First-principles data

Within HSE06, SiS (Cmcm) is found to have a ΔE$_f$ of -0.48 eV per atom. Within HSEsol, BiAlB$_2$O$_6$ (R$\bar{3}$) is found to have a ΔE$_f$ of -2.42 eV per atom.